Simulation summary

* Li3NbO4 in I-43m: r2SCAN meta-GGA band center of the strongest IR absorption 258 1/cm, integrated molar absorption coefficient of the strongest IR band 2037 km/mol, combined IR intensity of all vibrational modes 6347 km/mol, frequency of the highest polar LO mode 830 1/cm
* monoclinic Bi₂GeO₅ in Cm: r2SCAN meta-GGA (remark: signs depend on the cell's orientation) electro-optic tensor element r21 -1.21 pm/V, electro-optic tensor element r51 -1.13 pm/V, electro-optic tensor element r53 0.92 pm/V, electro-optic tensor element r23 -0.65 pm/V
* monoclinic Co(H₂PO₄)₂·2H₂O in P2₁/c: r2SCAN+U+rVV10 average phonon frequency of the Co atoms 197 1/cm, average phonon frequency of the H atoms 1642 1/cm, average phonon frequency of the P atoms 634 1/cm, average phonon frequency of the O atoms 494 1/cm
* monoclinic CoTeO₄ in P2/m, calculated at 600 K: r2SCAN+U+rVV10 κL along a 2.0 W/m-K, lattice thermal conductivity along the b axis 13 W/m-K, LTC along the c-axis 5.5 W/m-K
* Na2LiAlF6 in P21/c: r2SCAN meta-GGA calculated electronic band gap 8.6 eV
* monoclinic SrCa₃Cu₂O₆ (strontium calcium copper oxide) in Cm: r2SCAN and HSE06 C44 48.5 GPa, C55 56.6 GPa, C66 97.1 GPa, C15 25.7 GPa, C25 17.2 GPa, C35 -6.9 GPa
* calcite-type GaBO₃, p-type transport: HSE06+SOC thermoelectric power (TEP) at 900 K with doping of 1e+18 per cubic centimetre 900 μV/K, thermoelectric power (TEP) at 900 K with doping of 1e+19 per cubic centimetre 702 μV/K, thermoelectric power (TEP) at 900 K with doping of 1e+20 per cubic centimetre 504 μV/K, thermoelectric power (TEP) at 900 K with doping of 1e+21 per cubic centimetre 306 μV/K
* orthorhombic SrMg₂WN₄ (strontium magnesium tungsten nitride) in Pmn2₁, p-type transport: r2SCAN+SOC thermoelectric power (TEP) at 600 K with doping of 1e+18 per cubic centimetre 785 μV/K, thermoelectric power (TEP) at 600 K with doping of 1e+19 per cubic centimetre 587 μV/K, thermoelectric power (TEP) at 600 K with doping of 1e+20 per cubic centimetre 390 μV/K, thermoelectric power (TEP) at 600 K with doping of 1e+21 per cubic centimetre 201 μV/K
* tetragonal AgInTe₂ (silver indium telluride) in I4̄2d, conduction-band electrons: r2SCAN+SOC (remark: The undoped crystal's own electrons and holes change the coefficient by 10 μV/K or more up to 10¹⁸ per cm³ at 900 K, and the second set's often at heavier doping and lower temperature too. Those values hang on the gap, and on giving electrons and holes the same relaxation time. r2SCAN usually makes a gap too narrow. HSE06 gives these bands a gap of 0.79 eV) thermoelectric power (TEP) at 600 K with doping of 1e+18 per cubic centimetre -242 μV/K, thermoelectric power (TEP) at 600 K with doping of 1e+19 per cubic centimetre -102 μV/K
* monoclinic Sr₂CoUO₆ (strontium cobalt uranium oxide) in P2₁/c: r2SCAN+U (remark: without LO-TO splitting) highest-frequency Γ mode without LO–TO splitting 727 1/cm
* SrWO4 in P4/nbm: r2SCAN meta-GGA E above hull 46 meV atom⁻¹, atomisation energy per atom 6.37 eV atom⁻¹, ρ_calc 6.38 g cm⁻³, formation energy E_f calculated with spin–orbit coupling (SOC) -2.836 eV atom⁻¹; vs lab value: SrWO4 (I41/a): formation enthalpy = -393 kcal/mol, or -2.84 eV/atom (298 K); SrWO4 (scheelite, I41/a): density = 6.354 g/cm³
* rhombohedral Rh₃InSnSe₂ (rhodium indium tin selenide) in R3̄m, conduction-band electrons: HSE06+SOC thermoelectric power (TEP) at 900 K with doping of 1e+18 per cubic centimetre -20 μV/K, thermoelectric power (TEP) at 900 K with doping of 1e+19 per cubic centimetre -20 μV/K, thermoelectric power (TEP) at 900 K with doping of 1e+20 per cubic centimetre -26 μV/K, thermoelectric power (TEP) at 900 K with doping of 1e+21 per cubic centimetre -56 μV/K